Computed values

* diffusion of the Al vacancy in bulk RuAl: r2SCAN (remark: this method missed its lab check; not relaxed in its magnetic state) E_mig 2.61 eV
* CoSi2 [#225], Ni_i diffusion: RPBE on r²SCAN geometries (remark: not checked against measurements) E_m (3D) 2.63 eV, highest saddle-point energy along the Ni diffusion path relative to bulk Ni 1.96 eV
* Cu2O [#224], Na_i diffusion, path: the lowest for long-range travel, charge +1: PBEsol (remark: not checked against measurements) E_mig 0.11 eV, volume of migration, defined as +∂E_m/∂p -2.4 Å3, dE_m/dε for in-plane biaxial strain, (001) plane (ε > 0 in tension, min. over orientations) -34 meV/%, dE_m/dε for in-plane biaxial strain, (001) plane (ε > 0 in tension, max. over orientations) 82 meV/%, minimum strain derivative of the migration barrier over orientations, uniaxial stress along [110] (tensile strain positive) -33 meV/%, maximum strain derivative of the migration barrier over orientations, uniaxial stress along [110] (tensile strain positive) 23 meV/%
* cubic Sc2O3 [Ia-3], C migration by the interstitial mechanism, path: the lowest for long-range travel, charge +4: r2SCAN (remark: not checked against measurements) E_mig 1.94 eV
* Pd2Si [#189], Pd_Si–V_Si defect complex: RPBE (remark: the same calculation in r2SCAN missed its lab check on diffusion in compounds; a lower path may exist; may not be converged with the cell's size; the crystal distorts easily, so it may depend on the cell) basal-plane migration energy 1.64 eV, basal-plane diffusion activation energy Q, E_f + E_m, stoichiometric composition at 300 °C 4.35 eV
* MoC [P-6m2], Al migration by the vacancy mechanism, on C's site, paired with a vacancy of C: RPBE on r²SCAN geometries (remark: not checked against measurements; an upper bound; activation energies built on it missed their lab check) in-plane migration barrier, (001) plane 2.10 eV, upper limit on the migration energy for diffusion in all three dimensions 4.49 eV, highest saddle-point energy for solute jumps, relative to the most stable solute–vacancy pair 0.88 eV
* Ni adatom on Ni/Si-terminated fluorite NiSi2(110), ideal cut: r2SCAN (remark: this method missed its lab check on pure metals' adatoms; a lower path may exist; this ideal face wouldn't be stable in equilibrium) migration energy E_m for motion across [-110] 1.48 eV
* TiN [#225], Zn diffusion by exchange with a vacancy, on N's site, paired with a vacancy of N: RPBE on r²SCAN geometries (remark: not checked against measurements; activation energies built on it missed their lab check) E_m (3D) 2.47 eV, highest saddle-point energy for solute jumps, relative to the most stable solute–vacancy pair 1.96 eV
* Ir, H_i diffusion, path: the lowest for long-range travel: PBEsol E_mig 0.42 eV
* MgO [Fm-3m], C migration by the interstitial mechanism, path: the lowest for long-range travel, charge +4: PBEsol (remark: not checked against measurements) E_mig 2.50 eV, volume of migration, defined as +∂E_m/∂p 5.0 Å3, dE_m/dε for in-plane biaxial strain, (001) plane (ε > 0 in tension, min. over orientations) -282 meV/%, dE_m/dε for in-plane biaxial strain, (001) plane (ε > 0 in tension, max. over orientations) 39 meV/%, minimum strain derivative of the migration barrier over orientations, uniaxial stress along [110] (tensile strain positive) -201 meV/%, maximum strain derivative of the migration barrier over orientations, uniaxial stress along [110] (tensile strain positive) 22 meV/%
* 4H-SiC, Si-vacancy-assisted migration of Si-site Ge, path: the lowest for long-range travel within one plane, charge -2: HSE06 (remark: the pair may not be bound; not checked against measurements) E_mig 3.09 eV
* Al vacancy on the Al-terminated (100) surface of CsCl-type OsAl, ideal cut, lowest-energy termination: PBEsol (remark: the same calculation in r2SCAN missed its lab check on pure metals' adatoms) energy barrier to migration 1.40 eV, diffusion activation energy Q = E_f + E_m, stoichiometric crystal at 300 °C 2.55 eV
* migration of the Al self-interstitial along the Σ5 (210)[001] STGB in CsCl-type NiAl: PBEsol (remark: not checked against measurements; a path might leave an antisite behind; may depend on the cell's width) activation energy for migration along [1-20] 1.74 eV
* ZrN [#225], Ru diffusion by exchange with a vacancy, on N's site, paired with a vacancy of N: optB86b-vdW on r²SCAN geometries (remark: not checked against measurements; activation energies built on it missed their lab check) E_m (3D) 3.11 eV, highest saddle-point energy for solute jumps, relative to the most stable solute–vacancy pair 1.81 eV
* GaN, B_i diffusion, path: the lowest for long-range travel within one plane, charge +1: r2SCAN (remark: not checked against measurements) E_mig 1.41 eV
* silicon vacancy on the silicon-terminated (021) face of C49-type HfSi2, top atoms shifted to the lowest form found in the cut's own cell: PBEsol (remark: the same calculation in r2SCAN missed its lab check on pure metals' adatoms) E_m (∥ [100]) 0.40 eV, ΔE_f + ΔE_m for diffusive transport along [100], stoichiometric crystal at 300 °C 1.22 eV